- Mn occupying Ru sites at a symmetric tilt boundary in CsCl-type RuAl (Σ = 5, boundary plane (310), tilt axis [001]), 1.18 at/nm² of solute: PBEsol magnetic moment of the Mn solute 3.27 μB
- a single Ag adatom on monolayer WSe2: r²SCAN+rVV10 distance to the nearest Se atom (at the easiest hop's saddle) 2.80 Å, height above the clean surface's outermost atom (at the easiest hop's saddle) 2.25 Å, Bader charge (at the easiest hop's saddle) 0.10 e, magnitude of its Hirshfeld spin moment (at the easiest hop's saddle) 0.60 μB
- Al4Ca (I4/mmm), vacancy on the aluminum sublattice (V_Al): RPBE + transition-state theory with r²SCAN vibrations (remark: the same calculation in r2SCAN missed its lab check on diffusion in compounds; the barrier is too low for transition-state theory) log10 of the defect's own diffusion coefficient in cm²/s at 300 °C (in the basal plane) -3.8
- a-Al2O3 (7.2 OH/nm²), reaction O-H* + AlMe2(OiPr) → O-AlMe(OiPr)* + CH4 (AlMe2(OiPr) = isopropoxodimethylaluminium) at a full inhibitor layer of aniline (bound by aniline + OH* → C6H6N* + H2O; 4.5 per nm²), less one molecule per cell,, 1.11 nm² supercell, gas pressure 10 Pa: transition-state theory on rev-vdW-DF2//r²SCAN+rVV10 (remark: not checked against measurements; an unconfirmed saddle; one patch of a glass that a learned potential made; other bonds change too; the slab has a lower form; with estimated vibrations) log10 of the net rate per site in s⁻¹, ignoring competing reactions (150 °C) -4.0, log10 of the net rate per site in s⁻¹, ignoring competing reactions (250 °C) -4.5, log10 of the net rate per site in s⁻¹, ignoring competing reactions (350 °C) -4.8
- CsCl-type LuCd (Pm-3m), r2SCAN-optimized geometry: HSE06 + Boltzmann transport with a constant relaxation time (remark: the same calculation in r2SCAN missed its lab check on Hall coefficients for a constant mean free path; the mean Hall coefficient's sign depends on the scattering that is assumed) ordinary weak-field Hall coefficient at 295 K (negative if electron-like) 0.652 ×10⁻¹⁰ m³/C
- amorphous In-Ga-Zn oxide (In:Ga:Zn = 2:2:1), O atom (bonded to 2 In and 2 Ga; 2.52 Å from the defect) at interstitial H (charge -1; as H on metal; nearest metals Ga at 1.8 Å, In at 1.9 Å, Ga at 2.8 Å, In at 3.1 Å and In at 3.3 Å): HSE06 on r²SCAN geometries (remark: such values missed their lab check; a learned potential made the glass; usually not the lowest form at this charge; the sign means little, as η is near 1) quadrupole coupling C_Q of ¹⁷O 1.43 MHz
- Si(100)-(2×1), with one NH2 and one H on each dimer, and every NH2 on the same side of the row, band of the antisymmetric Mo-O stretch of O bonded to Mo (one mode per cell) at the reacting site after the step N-H* + MoO2Cl2 → N-MoO2Cl* + HCl, 1.2 nm² cell: PBEsol (remark: the product may have lower forms) harmonic wavenumber 943 cm-1
- Ge(100)-p(2×2) (clean, buckled dimers), surface Ge atom (bonded to 3 Ge; 0.8 Å below the surface's top heavy atom; one of 4 alike): r²SCAN+rVV10 shortest bond length Ge-Ge 2.44 Å, longest bond length Ge-Ge 2.53 Å
- solid Ga(CH6N2)(Me)3 (CH6N2 has SMILES CNN), molecular crystal, space group P21/c, 4 formula units per primitive cell: rev-vdW-DF2 (remark: this method missed its lab check on differences between like compounds; probably too high, as the crystal has no thermal expansion or disorder) sublimation entropy at 298 K and 1 bar 206 J/(mol K)
- glassy ZrSiO4, reaction Si-O + H2O → Si-OH + H-O of one molecule with one Si-O bond, one site chosen for a low-lying TS, bond length 1.64 Å, attacked Si neighbors: 4 O, leaving O neighbors: 1 Si + 2 Zr, angles to the bond: 100°, 137°: transition-state theory on r²SCAN+rVV10 (remark: not checked against measurements; a learned potential made the glass; other bonds change too; the search is unsure in glasses with a metal; the highest of 2 saddles; includes the molecule's move from another atom, where it may react more easily; the attacked bond doesn't fully break; no tunnelling or back reaction) log10 of the rate constant in s⁻¹ (once the molecule is beside the bond, 400 °C) 4.6, log10 of the rate constant in s⁻¹ (once the molecule is beside the bond, 900 °C) 8.2
- layered h-AlN (constrained flat) with 6.25 cat.% Be and charge-compensating nitrogen vacancies (2.08% of N sites), relaxed lattice parameters and positions (zero stress), one Al45Be3N47 SQS, no configurational averaging: HSE06 on r²SCAN+rVV10 geometries (remark: not checked against measurements) energy relative to the wurtzite phase 183.3 meV per formula unit
- aqueous cleavage of the Ti-N bond of Ti(OH)3-NH2 (a cluster model of the oxidised surface of a nitride of Ti) by HO2⁻ (keeping its O-O bond), microsolvated by 3 extra waters, 1 mol/L etchant, metal binds the entering ligand first: LC-ωPBE-D3(BJ)/SMD//B3LYP-D4 (remark: this method missed its lab check; the change with temperature is unreliable; the metal has fewer neighbors than in many solids, so may react far more easily than its film; the metal may hold too few waters; ωB97M-V's barriers on metals are below measured ones) log10 of the Eyring rate per bond in s⁻¹ (80 °C, 1 mol/L of etchant) 6.3
- W(110) with adsorbed WF6: RPBE//rev-vdW-DF2 (remark: the same calculation in rev-vdW-DF2 missed its lab check; an adsorbed state has a lower form, perhaps behind a barrier; some starts fell apart, so it may be short-lived) adsorption energy (negative if bound) -0.17 eV, formation energy (against W(s), HF(g) and H2(g)) -2.65 eV
- phosphorus-doped oxide (PSG) with 1 P per 8 Si (Si32P4O74 cell), reaction P-O + H2 → P-H + H-O of one molecule with one P-O bond, reactant state with the molecule adjacent to one representative 1.55 Å bond, target P linked to 4 O, leaving-group O linked to 1 P and 1 Si at 145° to that bond: r²SCAN+rVV10 (remark: the glass is a bond-switching model) Bader charge of the attacked P 3.76 e, Bader charge of the leaving O -1.60 e, Bader charge of the molecule's attacking H -0.01 e, Bader charge of the transferred H 0.01 e
- non-crystalline InGaZnO4, O atom (bonded to 1 In and 2 Ga; 3.11 Å from the defect) at an O vacancy holding one H (charge +1; as H on metal; the missing O was bonded to 1 In, 1 Ga and 1 Zn; nearest metals Ga at 2.0 Å, In at 2.3 Å, Zn at 2.5 Å, Ga at 2.8 Å and Ga at 3.2 Å): HSE06 on r²SCAN geometries (remark: such values missed their lab check; a learned potential made the glass) quadrupole coupling C_Q of ¹⁷O 3.69 MHz
- MgHg2 (I4/mmm), r2SCAN-optimized geometry: r2SCAN product ρλ of resistivity and mean free path (constant mean free path, along a) 11.6 ×10⁻¹⁶ Ω m², product ρλ of resistivity and mean free path (constant mean free path, along c) 17.5 ×10⁻¹⁶ Ω m², product ρλ of resistivity and mean free path (constant mean free path, from the conductivity's mean over directions) 13.1 ×10⁻¹⁶ Ω m²
- gaseous CH3CHCH2, 10 Pa mixed with 100 Pa of N2: unimolecular rate theory on r²SCAN-D4//PBE0-D3(BJ) (remark: the same calculation in ωB97M-V missed its lab check on main-group rates; faster routes may be missing) log10 of an upper bound on the total one-step unimolecular decomposition rate in s⁻¹ (100 °C) -31.0, log10 of an upper bound on the total one-step unimolecular decomposition rate in s⁻¹ (200 °C) -21.0, log10 of an upper bound on the total one-step unimolecular decomposition rate in s⁻¹ (300 °C) -14.5, log10 of an upper bound on the total one-step unimolecular decomposition rate in s⁻¹ (400 °C) -9.9, temperature at which an upper bound on the total one-step unimolecular decomposition rate reaches 0.01 s⁻¹ 695 °C
- H adsorbed on clean Cu(110), coverage 8.4 nm⁻², reaction H(g) → H(surface), 0.72 nm² surface cell: r²SCAN+rVV10 (remark: this method missed its lab check) mean reaction energy (from zero up to this coverage) -2.64 eV
- gas-phase reaction MoOCl → MoO + Cl: ωB97M(2)//PBE0-D3(BJ) reaction enthalpy at 298 K 470.3 kJ/mol
- tungsten hemicarbide (W2C) (P-31m), silver diffusion by exchange with a vacancy, occupying the W lattice site, associated with a missing W atom: PBEsol on r²SCAN geometries (remark: the same calculation in r2SCAN missed its lab check) activation energy of diffusion at a fixed vacancy concentration 2.87 eV
- GaMe3 adsorbed on bare monoclinic ZrO2(-111), molecularly adsorbed at 0.75 per nm²: RPA@PBEsol//r²SCAN+rVV10 (remark: not checked against measurements) adsorption energy (negative if bound) -1.29 eV
- F–P bond scission of PF* to F* + P* over the Si termination of CoSi2(111): harmonic transition-state theory on optB88-vdW//rev-vdW-DF2 (remark: the same calculation in rev-vdW-DF2 missed its lab check on barriers) log10 of the forward rate constant in s⁻¹ (200 °C) 9.2, log10 of the forward rate constant in s⁻¹ (300 °C) 9.8, log10 of the forward rate constant in s⁻¹ (400 °C) 10.2, log10 of the backward rate constant in s⁻¹ (300 °C, per site at unit coverages) 3.5
- amorphous Si2N2O with surface coverages of 1.7 nm⁻² for NH2, 3.4 nm⁻² for OH and 3.4 nm⁻² for NH, reaction O-H* + PCl3 → O-PCl2* + HCl, 1.18 nm² supercell: rev-vdW-DF2//r²SCAN+rVV10 (remark: not checked against measurements; its edge-sharing tetrahedra may be unusually reactive; one patch of a glass that a learned potential made; the slab has a lower form) reaction energy (from the separated reactants to the separated products) -0.29 eV, reaction energy (from the separated reactants to the separated products, with the surface annealed) -0.40 eV
- bixbyite diindium trioxide, copper dopant on an indium site (Cu_In), charge -1, spin 1/2, on the In site with 6 O at a mean 2.19 Å, about C2 symmetry, nucleus: Cu with 4 O at 1.99 to 2.17 Å, part of the defect and with the most spin: DD-PBE0 on HSE06 geometries net spin on the atom (in its Voronoi cell) 0.752 electrons